When As_O in c-In2O3 (charge +2, spin 1/2, about C1 symmetry, nucleus: In with 5 O at 2.09 to 2.24 Å and 1 As at 2.76 Å, 2.76 Å from the atom with the most spin) is calculated with r²SCAN on HSE06 geometries (remark: this charge is never the stable one; the isotropic part lacks core polarization), the isotropic hyperfine coupling constant a_iso for ¹¹⁵In is -30.2 MHz and the b(¹¹⁵In) (A∥ = a + 2b) is 18.0 MHz.

We ran HSE06+D3(BJ)//r²SCAN+rVV10 on a 6-atom cluster of cobalt on an α-cristobalite SiO2(101) slab terminated with 4.9 single silanols nm⁻² (most stable structure located, not reacted with the substrate) (remark: the same calculation in r2SCAN+rVV10 missed its lab check; may include a change of the surface itself; a much lower form may have been missed; rests on an intact structure that is metastable against reacting with the surface; the program warned about an electronic state; the flat form may be barely stable, or a saddle; the flat form isn't level) and found that its binding energy per atom relative to isolated adatoms (positive = bound) is 1.15 eV, its E_b/n relative to isolated gas-phase atoms (positive = bound) is 1.75 eV and its energy to split into supported clusters of 4 and 2 atoms is 2.14 eV.

When InAs in F-43m (under [111] uniaxial compressive stress) is calculated with r²SCAN, the change in volume when compressed to 0.8% strain is -0.4 %, the change in volume when compressed to 2% strain is -1.1 %, the change in volume when compressed to 4% strain is -2.1 %, the change in volume when compressed to 6% strain is -3.1 %, the change in volume when compressed to 8% strain is -4.1 % and the change in volume when compressed to 10% strain is -5.1 %.

We ran PBEsol on r²SCAN+rVV10 geometries on a short-circuited Pt(111)/wurtzite Al0.67Sc0.33N(0001)/Pt(111) capacitor (8 cation planes thick, ordered alloy with zigzag chains of the rarer cation, fcc Pt strained to fit the film, abrupt single-domain model, with Sc in place of all the outermost cations at its top interface, at the bottom electrode) (remark: the same calculation in r2SCAN+rVV10 missed its lab check; a band edge may be pinned at the Fermi level; includes any change in the interface's bonding) and found that its change in electron barrier height on polarisation reversal (pointing away from the electrode minus towards it) is -0.14 eV.

We ran r²SCAN on HSE06 geometries on Tc_Ti in rutile TiO2 (charge -2, spin 3/2, about Cs symmetry, nucleus: Ti with 6 O at 2.00 to 2.03 Å, 3.58 Å from the atom with the most spin) (remark: hardly checked against measurements for such a metal; this charge is never the stable one; the orbital term is left out, and may be large; in a test radical the isotropic part was over 25% off the all-electron value) and found that its A_dip(⁴⁷Ti) (A∥ = A_iso + 2A_dip) is 2.76 MHz.

We ran RPBE//r²SCAN+rVV10 on initially bare Ru(10-10), after adsorbing 1.1 I per nm² (0.92 nm² cell) (remark: r2SCAN+rVV10 missed its lab check on level shifts; r2SCAN+rVV10's magnetism here may be an artefact) and found that its electron work function is 4.58 eV and its work-function difference, modified minus unmodified surface is 0.01 eV.

When one impact of a neutral 25 eV Xe atom on clean (110) surface of molybdenum (0° off normal, aimed 0.1 Å from the uppermost Mo, initial line of flight 0.10 Å from top Mo and 1.47 Å from Mo at depth 2.1 Å, T_sub = 0 K, depth w.r.t. the uppermost host atom (+ below, − above)) is calculated with r²SCAN molecular dynamics (remark: the total energy wasn't well conserved; one trajectory, not a mean), the E_kin of the projectile at 84.9 fs is 0.11 eV, the E_kin of the projectile at 128.6 fs is 0.08 eV, the E_kin of the projectile at 211.8 fs is 0.29 eV, the E_kin of the projectile at 294.2 fs is 0.98 eV, the E_kin of the projectile at 358.3 fs is 4.78 eV and the E_kin of the projectile at 407.1 fs is 4.79 eV.

We ran PBE0-D3(BJ)/SMD//B3LYP-D4 with no outer waters and a literature proton hydration energy on the aqueous half-reaction [WOCl2(OH)2(H2O)]⁻ + e⁻ ⇌ [WCl2(OH)4]²⁻ (remark: the same calculation in ωB97M-V/SMD missed its lab check; the method's mean absolute error on like measurements is 0.38 V) and found that its standard electrode potential relative to the standard hydrogen electrode (SHE) is -1.36 V.

When the Al-terminated θ-CuAl2(110) / 7 atomic planes of Ti-terminated rock-salt TiN(111) / Al-terminated θ-CuAl2(110) junction (films in order from the bottom, supercell of 7/19/7 surface cells, strained ≤ 1.8% to match, close-packed rows of each film at 10° then 10° to those of the film below) is calculated with r²SCAN + Landauer transport (remark: this method missed its lab check on sharp joins of pure metals; an idealized interface; a lead's crystal is distorted beside the interface; may not be converged), the AR is 4.50 fΩ m² and the Landauer conductance per unit area is 0.1782 ×10¹⁵ S/m².

When an O atom (bonded to 2 Ga and 1 Zn; 2.77 Å from the defect) at an O vacancy holding one H (charge +1; as H on metal; the missing O was bonded to 2 Ga and 1 Zn; nearest metals Zn at 1.7 Å, Ga at 1.8 Å, Ga at 3.1 Å, Ga at 3.3 Å and Ga at 3.3 Å) in amorphous oxide of Ga and Zn in the atomic ratio 2:1 is calculated with HSE06 on r²SCAN geometries (remark: such values missed their lab check; a learned potential made the glass), the NQCC C_Q for ¹⁷O is 6.05 MHz.

When the O_i-N_i associate in Si-I (μ_tot(q = +1) = 0 μB, μ_tot(q = 0) = 1 μB) is calculated with r²SCAN (remark: one charge is never the lowest (negative U); one vibration describes it poorly; from an extrapolated curve; such values missed their lab check), the Huang–Rhys S of the final charge state 0 after a vertical transition at the geometry of charge state +1 is 12.

We ran PBEsol on HSE06 geometries on C on O's site next to Fe on Ga's site in beta-Ga2O3 in C2/m (charge +3, spin 2, on the Ga site with 6 O at a mean 2.00 Å and the O site with 3 Ga at a mean 1.87 Å, about Cs symmetry, nucleus: O with 3 Ga at 1.93 to 2.03 Å and 1 Fe at 1.97 Å, 1.97 Å from the atom with the most spin, mean of 2 alike) and found that its a_iso(¹⁷O) is -7.80 MHz, its anisotropic ¹⁷O hyperfine coupling constant b (A∥ = a + 2b) is -2.07 MHz and its Voronoi spin population of the atom is 0.107 electrons.

When Sr4Ti3O10:La,Na (RP structure, 1 La_Sr and 1 Na_Sr per 2 f.u.) (most stable ordering found, fully relaxed to zero stress, space group P1, a ≤ b in the undistorted Ruddlesden-Popper cell) is calculated with GGA-PBEsol (remark: not checked against measurements; the Ruddlesden-Popper cell can't hold tilts that may lower it; includes local shifts around the defects), the mean polar off-centring of titanium along the a axis is 0.003 Å, the mean polar off-centring of titanium along the b axis is 0.024 Å and the mean polar off-centring of titanium along the c axis is 0.028 Å.

We ran RPBE on r²SCAN geometries on dissolved Ru in Ti in P63/mmc (remark: the same calculation in r2SCAN missed its lab check) and found that its equilibrium E_a for interstitial diffusion, from the ground-state site is 1.66 eV.

When a freestanding 2.34 nm thick membrane with (110) surface orientation, made of AuAl2 in Fm-3m (11-atomic-layer-thick film) is calculated with RPBE on rescaled r²SCAN geometries, the N(E_F) is 0.322 states/(eV atom).

When the reaction TiBr4* → TiBr3* + Br* on Al-terminated γ-TiAl(110) precovered with 6.6 C2H5 per nm² (slab cell with a surface area of 1.37 nm²) is calculated with harmonic transition-state theory on r²SCAN+rVV10//rev-vdW-DF2 (remark: the same calculation in rev-vdW-DF2 missed its lab check on clean surfaces' barriers; the surface itself rearranges; the energy of spin polarization is rev-vdW-DF2's; the program warned about an electronic state; the barrier may be too high, as the path starts above the reactants' lowest state; the layer rearranges into a higher form than its reference, and a lower one may exist; may include a further rebuilding of the surface; the slab's lower magnetic state isn't used; may be too fast, as any rise to the separated fragments isn't counted), the log10 k_f(200 °C) in s⁻¹ is -9.7, the log10 k_f(300 °C) in s⁻¹ is -5.8 and the log10 k_f(400 °C) in s⁻¹ is -3.1.